Simulation summary

Compound & Symmetry & Case & Functional & Remark & Result \\
\hline
tetragonal Al4PAsSb2 & I-4 & neutral As vacancy, simulation box of 40 atoms & SOGGA11-X & doubtful: the moment doesn't fit the electron count, so bands are partly filled on this k-mesh & theoretical widest gap near the Fermi level 0.740 eV; theoretical gap between filled and empty levels 0.000 eV; net spin moment of the cell 0.750 μB; largest spin moment on one atom 0.033 μB \\
(110)-oriented half-Heusler YbPtSb surface & - & film thickness 4.6 Å & DFT-HSE06 & - & theoretical band gap 0.00 eV \\
monoclinic Ni-Sn-Bi compound Ni6Sn7Bi & Pm & Pb incorporated on the Sn sublattice (site 5 of 7), 1 out of 14 & r²SCAN+SOC & - & density of states within about 0.4 eV of the Fermi level 0.429 states/eV per atom \\
CsCl-type VRu & - & - & vdW-DF3-opt2 & - & density of states within about 0.4 eV of the Fermi level 1.651 states/eV per atom \\
(001)-oriented orthorhombic Au-Ag-In compound Au8AgIn2 surface & Immm & film thickness 17.7 Å & DFT-r2SCAN & - & surface energy 0.89 J/m² \\
Co3PtNi2 & C2/m & (100) surface, 11.4 Å film & DFT-r2SCAN & - & density of states within about 0.2 eV of the Fermi level 0.967 states/eV per atom; spin polarisation near the Fermi level -69.48 %; largest spin moment on one atom 2.119 μB \\
hexagonal titanium oxide (TiO) & P-62m & Pb incorporated on the Ti sublattice (3-fold site), 1 out of 18 & DFT-HSE06 & - & density of states within about 0.4 eV of the Fermi level 0.131 states/eV per atom \\
tetragonal titanium chromium germanide (Ti4CrGe3) & I4/mcm & (101)-oriented surface, film thickness 6.6 Å & PET-OMat-S (machine-learned potential) & - & surface energy 1.77 J/m² \\
Ba3Al2GeSi & Imm2 & - & DFT-HSE06 & doubtful: it includes the strain energy of another functional's geometry & formation energy -0.48 eV per atom \\
monoclinic Hf-Pt compound HfPt8 & C2/m & - & DFT-PBEsol & - & volume 15.4 Å³ per atom \\
LaCN2F & Cmcm & (100) surface, 5.8 Å film & DFT-r2SCAN & - & electron affinity 1.60 eV \\
(110)-oriented orthorhombic Cu2CdSiS2Te2 surface & Fmm2 & film thickness 5.8 Å & DFT-PBEsol & - & surface energy 0.35 J/m² \\
Tl2HfSe3 & P21/m & (010) surface, 5.9 Å film & BLYP & doubtful: it includes the strain energy of another functional's geometry & surface energy 0.10 J/m² \\
Sn2PtS5Se & - & neutral S vacancy (site 3 of 5) in a sheet, simulation box of 27 atoms & DFT-HSE06 & - & theoretical widest gap near the Fermi level 1.751 eV; theoretical gap between filled and empty levels 1.751 eV \\
orthorhombic hafnium niobium iridium oxide (HfNb2IrO8) & Cmmm & neutral Hf on the Nb site, relative to the pure elements, supercell of 24 atoms & DFT-HSE06 & doubtful: it includes the strain energy of another functional's geometry & formation energy -2.64 eV \\
tetragonal Pt-Ag compound Pt3Ag & I4/mmm & - & DFT-r2SCAN & - & density of states within about 0.4 eV of the Fermi level 1.049 states/eV per atom \\
Mg3Cd2HgS6 & P3m1 & Li substituting for Hg, 1 in 4 & PET-OMat-S (machine-learned potential) & - & substitution energy -1.71 eV \\
Mg2Ir5CuB2 & P4/mbm & Zn substituting for Ir (4-fold site), 1 in 20 & DFT-PBEsol & doubtful & substitution energy 0.84 eV \\
tetragonal Fe-Pd compound FePd4 & I4/m & - & DFT-HSE06 & - & theoretical band gap 0.00 eV \\
(110)-oriented orthorhombic Sr-Ni compound Sr2Ni3 surface & Cmce & film thickness 4.5 Å & DFT-r2SCAN & - & density of states within about 0.4 eV of the Fermi level 1.550 states/eV per atom \\
(001)-oriented orthorhombic Fe-Al compound FeAl5 surface & Pmma & film thickness 6.9 Å & DFT-r2SCAN & - & work function 4.32 eV \\
(10-10)-oriented trigonal Hf4In2BN surface & P-3m1 & film thickness 5.8 Å & DFT-PBEsol & - & density of states within about 0.2 eV of the Fermi level 0.814 states/eV per atom \\
triclinic Mg4ZnSSe4 & P1 & - & DFT-PBEsol & - & volume 24.6 Å³ per atom \\
tetragonal Ti-Fe-Zn compound Ti4FeZn & P4/mmm & - & DFT-PBEsol & - & volume 14.7 Å³ per atom \\